Ru2MoSi6 in I4/mmm by MACE-MPA-0 (machine-learned potential) (remark: without LO-TO splitting) → highest phonon wavenumber at q = 0 (without LO–TO splitting) 389 1/cm